Computed values

We ran HSE06 on the point defect Hg_Ge in α-germanium (at the measured lattice, charge -1, spin 1/2, about Cs symmetry, nucleus: Ge with 3 Ge at 2.42 to 2.44 Å and 1 Hg at 2.59 Å, with the most spin) (remark: probably depends on the cell's size; sensitive to the k-mesh; the isotropic part lacks core polarization) and found that its isotropic ⁷³Ge hyperfine coupling a is -39.1 MHz and its axial ⁷³Ge hyperfine coupling b (A∥ = a + 2b) is -12.3 MHz.